Task: estimate the r2SCAN-D4/SMD//B3LYP-D4 result for the aqueous cleavage of the Si-N bond of Si(NH2)3-N(SiH3)2 (a cluster model of silicon nitride) by acetic acid (3 additional explicit water molecules, 1 M etchant, associative mechanism) (remark: this method missed its lab check; probably overstates the barrier, as another protonated group would leave first; ωB97M-V's Si-N barriers are far below those from measured etch rates).
Answer: Gibbs free energy barrier at 25 °C (largest rise from the reactants or any preceding minimum) 103.5 kJ mol⁻¹ and log10 of the reaction rate per bond in 1/s from the Eyring equation at 25 °C with 1 M etchant -5.3

Task: estimate the ωB97X-D3(BJ) result for gaseous SnH(OMe)2⁻ (singlet, anion of: hydridodimethoxotin).
Answer: ZPE 2.385 eV

Q: What does scalar-relativistic PBE0 give for a free pair of neutral zinc and zirconium atoms (lowest state found, referenced to the free atoms) (remark: not checked against measurements)?
A: The V(r = 1.3 Å) is 36.39 eV, the V(r = 1.4 Å) is 24.57 eV, the V(r = 1.5 Å) is 16.71 eV, the V(r = 1.6 Å) is 11.36 eV, the V(r = 1.8 Å) is 5.106 eV and the V(r = 2 Å) is 2.009 eV.

Q: What does r2SCAN meta-GGA give for a Zn atom (neighbours O at 1.85, 1.89 and 1.95 Å; nearest metal Zn at 2.57 Å; 2.62 Å from the defect) at an O vacancy (charge +2; the missing O was bonded to 1 Ga and 3 Zn; nearest metals Zn at 2.1 Å, Ga at 2.3 Å, Zn at 2.5 Å, Zn at 2.6 Å and Zn at 3.1 Å) in a-In–Ga–Zn–O with cation ratio In:Ga:Zn = 1:3:6 (remark: such values missed their lab check; a learned potential made the glass; includes a lasting rearrangement of the glass)?
A: The electric quadrupole interaction constant C_Q(⁶⁷Zn) is 48.1 MHz and the η (EFG) is 0.50.

Q: What does r2SCAN with spin–orbit coupling + Boltzmann transport with a constant relaxation time give for zirconium copper silicide (ZrCuSi) (space group Pnma, no. 62) (r2SCAN cell and atomic positions, with c > a > b) (remark: the same calculation in r2SCAN missed its lab check on Hall coefficients for a constant mean free path)?
A: The ordinary RH at 295 K (H ∥ a, low-field limit, negative if electron-like) is 4.18 ×10⁻¹⁰ m³/C, the ordinary Hall coefficient R0 at 295 K in a weak field parallel to b (negative for electron-like carriers) is 4.27 ×10⁻¹⁰ m³/C, the 295 K low-field ordinary Hall coefficient (B along c, electrons negative, holes positive) is 2.67 ×10⁻¹⁰ m³/C and the ordinary RH at 295 K (low-field limit, directional average, negative if electron-like) is 3.71 ×10⁻¹⁰ m³/C.

Q: What does binary-encounter-Bethe (BEB) theory on Hartree-Fock orbitals with an ωB97M-V threshold give for gaseous AsO2Cl (name: chlorodioxoarsenic) (remark: not checked against measurements)?
A: The electron collisional ionisation rate coefficient in a Maxwellian plasma with kT_e = 2 eV is 5.2e-17 m³/s, the electron collisional ionisation rate coefficient in a Maxwellian plasma with kT_e = 3 eV is 6.8e-16 m³/s, the electron collisional ionisation rate coefficient in a Maxwellian plasma with kT_e = 5 eV is 6.4e-15 m³/s and the electron collisional ionisation rate coefficient in a Maxwellian plasma with kT_e = 10 eV is 4.3e-14 m³/s.

Task: estimate the DD-r2SCAN result for a N_O-Si_Hf pair in baddeleyite-type hafnium oxide (most stable configuration of each charge state) (remark: not checked against measurements).
Answer: lowest diagonal component of the elastic dipole tensor in its principal axes, for charge state +3 and a Fermi level at the valence band edge (positive if it swells the crystal) -9.9 eV, elastic dipole tensor, middle principal component, q = +3, EF at VBM, positive if the defect expands the lattice -0.4 eV and P_max(q = +3, EF = E_VBM), largest eigenvalue of the elastic dipole tensor (positive = expansion) 1.4 eV

Task: estimate the ωB97M-V/SMD//B3LYP-D4 with 12 explicit outer waters result for the reaction [Mn(H2O)6]²⁺ + C3H4N2 ⇌ [Mn(C3H4N2)(H2O)5]²⁺ + H2O in aqueous solution (ligand, in any protonation state: pyrazole) (remark: this method missed its lab check; the method's mean absolute error on like measurements is 1.8 log units).
Answer: lg K for complex formation at 25 °C 2.9 and ΔG° of reaction at 25 °C -16.4 kJ mol⁻¹